Simulation summary

At the r²SCAN on r²SCAN+rVV10 geometries level, a free-standing (111) film of 6 cation layers cut from polar orthorhombic (Pca21) Hf0.5Zr0.5O2 (polar axis c, Hf and Zr in alternate planes, with 1 × (OH⁻ added on the positive face and H⁺ added on the negative face), doped with 1 Si for Hf per 45 Å² cell, dopants in the outermost cation layer at the polarization's positive face) (remark: not checked against measurements; sensitive to the arrangement of H) shows a vacuum-level step change ΔΔE_vac (doped minus undoped, positive minus negative side of the polarisation) of -0.28 eV.